Calculated properties

PET-MAD-S 1.6 (machine-learned potential) predicts that rhombohedral ordered Ga0.5Al0.5Sb0.5As0.5 (R3m, no. 160) has a volume of 26 Å³ per atom.
r2SCAN+rVV10 predicts that rhombohedral SnBiSbTe4 (R3m, no. 160) has a computed direct gap E_g,dir of 0.384 eV.
PBE gives rhombohedral ordered AlP0.2As0.8 (R3m, no. 160) an elastic stiffness constant C13 of 34.80 GPa, an elastic stiffness constant C33 of 141.0 GPa, an elastic stiffness constant C44 of 36.38 GPa, a Poisson's ratio (Voigt–Reuss–Hill average) of 0.255, a Vickers hardness (empirical model) of 6.217 GPa and a polycrystalline longitudinal elastic wave velocity v_l of 6.097 km s⁻¹.
PBEsol gives a (10-10)-oriented surface of trigonal BaZnO2 (P3121, no. 152) (thickness t = 17.0 Å) a surface formation energy of 0.9 J m⁻².
WC predicts that trigonal Ta2NbC3 (P-3m1, no. 164) has a DOS within ~0.4 eV of E_F of 0.323 states/eV per atom.
r2SCAN predicts that neutral interstitial H in monoclinic LuScSi2O7 (C2, no. 5) (supercell size: 33 atoms) (remark: doubtful) has a total spin magnetic moment of the cell of 0.956 Bohr magnetons.
MACE-MPA-0+D3(BJ) (machine-learned potential) gives hexagonal Na3AgC2O6 (P-6m2, no. 187) a volume of 13 Å³ per atom.
r2SCAN gives a neutral Ga-on-As antisite (site 3 of 6) in InGa2As3 (P3m1) (36-atom cell) a mean radial displacement of the defect's first coordination shell (positive outward) of -0.004 angstrom and a maximum change in position of a host atom of 0.020 angstrom.
PBE predicts that a (11-20)-oriented surface of trigonal Ga2AlPAs2 (P3m1, no. 156) (thickness t = 10.0 Å) has a surface formation energy of 0.7 J m⁻².
AM05 gives a (100)-oriented surface of monoclinic CsVAs2Te7 (C2, no. 5) (thickness t = 5.3 Å) an electron affinity χ of 4.3 eV.
r2SCAN+D3(BJ) gives a two-dimensional crystal of trigonal Zn2PBr (P3m1, no. 156) (thickness of 2 layers) an electron affinity χ of 3.8 eV.
PBE gives Sn at the Bi position in a sheet of BiSbTe3 (1 out of 4) (remark: doubtful: the moment doesn't fit the electron count, so bands are partly filled on this k-mesh) a total spin magnetic moment of the cell of 0.777 Bohr magnetons and a largest atomic spin magnetic moment of 0.098 Bohr magnetons.
PBEsol predicts that a neutral vacancy on the Sn sublattice (next to 5 S and 1 Se) in orthorhombic ordered SnS1.5Se0.5 (Imm2, no. 44) (supercell size: 24 atoms) has a mean radial displacement of the defect's first coordination shell (positive outward) of -0.367 angstrom and a maximum change in position of a host atom of 2.241 angstrom.
r2SCAN+D3(BJ) gives NbWS3Se (P3m1) (remark: doubtful: it includes the strain energy of another functional's geometry) a formation energy of -1.0 eV atom⁻¹.
r2SCAN predicts that HfZrTi2Ge2Si6 (C2) has a DOS within ~0.4 eV of E_F of 0.334 states/eV per atom and an E_mix (ref. HfTiGeSi3 and ZrTiGeSi3, both C2) of 0.140 meV per atom.
LDA gives a (11-20)-oriented surface of trigonal ordered In0.5Al0.5As0.5Sb0.5 (P3m1, no. 156) (thickness t = 6.5 Å) an electron affinity χ of 4.5 eV.
PBE gives Ga at the Al position in tetragonal RuAl2 (P4/mmm, no. 123) (1 out of 16) a DOS within ~0.4 eV of E_F of 0.369 states/eV per atom.
SevenNet-0 (machine-learned potential) gives a (110)-oriented surface of CsCl-type RuSi (Pm-3m, no. 221) (thickness t = 12.4 Å) a surface formation energy of 0.7 J m⁻².
PBE gives hexagonal Mg3La3TlGa2 (P-6, no. 174) (remark: doubtful: differences from other cells or methods may come from unequal k-meshes, smearings or other settings) a bulk modulus of 49 GPa.
PBE predicts that Bi substituting for Sn in TiSnS4 (Imma) (1 in 6) has a substitution energy E_sub of 0.5 eV.
r2SCAN predicts that a neutral vacancy on the F sublattice (site 4 of 4) in monoclinic ordered Mg0.75Cd0.25F2 (P2/m, no. 10) (supercell size: 24 atoms) has a mean radial displacement of the defect's first coordination shell (positive outward) of 0.210 angstrom and a maximum change in position of a host atom of 0.677 angstrom.
SevenNet-l3i5 (machine-learned potential) gives a neutral vacancy on the Hf sublattice in tetragonal HfZr2N3 (I4/mmm, no. 139) (30-atom host supercell, chemical potentials taken from the elemental phases) a formation energy of 2.5 eV.
PBEsol predicts that a neutral C vacancy (site 3 of 4) in MoSi3C4 (P3m1) (32-atom cell, from the pure elements) has a formation energy of 0.9 eV.
r2SCAN gives a (001)-oriented surface of orthorhombic W2Mo (Fmmm, no. 69) (thickness t = 6.7 Å) a work function φ of 4.9 eV.
r2SCAN gives the (110) surface of B2 TiCo (Pm-3m) (4.2 Å film) (remark: doubtful) a DOS within ~0.2 eV of E_F of 0.730 states/eV per atom, a spin polarisation near the Fermi level of 18.88 % and a largest atomic spin magnetic moment of 1.018 Bohr magnetons.
PBE+D3(BJ) gives 1T-PtSe2 (P-3m1, no. 164) a cell parameter a of 3.772 angstrom, a c lattice constant of 4.820 angstrom, a theoretical density of 9.871 g/cc, a nearest-neighbor distance averaged over all atoms of 2.526 angstrom and an average interlayer distance d of 4.819 angstrom. In experiments on it, a = 3.732, c = 5.072 Å (CdI2 type) and the density is 9.53 g/cm³.
r2SCAN predicts that a (100)-oriented surface of monoclinic ordered Sc0.6Al0.4N (C2/m, no. 12) (thickness t = 6.9 Å) has a computed direct gap E_g,dir of 1.967 eV.
PBEsol predicts that Ni at the Si position in tetragonal CeRu2Si2 (I4/mmm, no. 139) (25% Ni doping) has a total spin magnetic moment of the cell of 0.000 Bohr magnetons.
PBE predicts that Heusler TiAlRu2 (Fm-3m) (remark: doubtful: the average over energy may be far from the value at the Fermi level itself, and can even change the other way) has a DOS within ~0.4 eV of E_F of 0.728 states/eV per atom.
PBE predicts that Ga at the Cd position in trigonal Pb2CdS2Se (P3m1, no. 156) (1 out of 4) (remark: doubtful) has a substitution energy E_sub of 0.6 eV.
PBE gives a neutral vacancy on the N sublattice (next to 2 Al and 2 Sc) in orthorhombic ordered Sc0.25Al0.75N (Pmm2, no. 25) (32-atom host supercell, chemical potentials taken from the elemental phases) a formation energy of 4.3 eV.
r2SCAN predicts that a (010)-oriented surface of monoclinic SnGe2STe2 (Cm, no. 8) (thickness t = 8.4 Å) has a valence band maximum below the vacuum level of 4.8 eV.